Calculated properties

wurtz-stannite Cu2HgSiS4, substitutional chromium impurity at the silicon site, 1 of 4 replaced by GW (G0W0 from r2SCAN) -> calculated largest eigenvalue gap in the neighborhood of the Fermi level 0.915 eV, calculated gap between the highest occupied and lowest unoccupied levels 0.915 eV
CuBC4N4 (P-43m), substitutional silver impurity at the copper site, 1 of 4 replaced by DD-RSH-CAM -> calculated largest eigenvalue gap in the neighborhood of the Fermi level 7.242 eV, calculated gap between the highest occupied and lowest unoccupied levels 7.242 eV